Calculated properties

* tetragonal strontium rhodium arsenide SrRh₂As₂ (101) [I4/mmm, no. 139], 15.2-Å-thick slab: r2SCAN+SOC (remark: doubtful: it includes the strain energy of another functional's geometry) surface energy 0.9 J/m2
* tetragonal AgNa₂O₄P (100) [I4̄2m, no. 121], 7.2-Å-thick slab: SevenNet-0 (machine-learned potential) surface energy 0.7 J/m2
* tetragonal Hf-Nb-In compound HfNbIn (110) [I4mm, no. 107], 17.5-Å-thick slab: r2SCAN+D3(BJ) surface energy 2.1 J/m2
* trigonal Co-Ni-Cu compound CoNi₃Cu₂ (112̄0) [P3m1, no. 156], 4.9-Å-thick slab: HSE06 (remark: doubtful: it includes the strain energy of another functional's geometry) surface energy 1.6 J/m2